Simulation summary

Q: What does BEEF-vdW on rev-vdW-DF2 geometries give for an ordered monolayer of the sulfonic acid C10H5F17O3S (R-SO3H → RSO3* + H*, R = 1H,1H,2H,2H-perfluorodecyl, H* on a surface anion) on (001) face of bare monoclinic ZrO2 (molecular coverage 1.86 nm⁻², 1 per periodic cell) (remark: not checked against measurements; the surface may rebuild to a lower form; includes a rearrangement of the surface)?
A: The reaction energy per molecule (from the uncoated surface and the gas, negative if favourable) is -3.14 eV.

Q: What does BEEF-vdW on rev-vdW-DF2 geometries give for an ordered monolayer of the phosphonic acid C12H24F3O3P (R-PO(OH)2 → RPO3H* + ½ H2, R = 12,12,12-trifluorododecyl) on bare TiN(100) (3.2 molecules per nm², 2 per cell) (remark: not checked against measurements)?
A: The reaction energy per molecule (from the uncoated surface and the gas, negative if favourable) is -3.44 eV and the work function of the uncoated surface is 3.14 eV.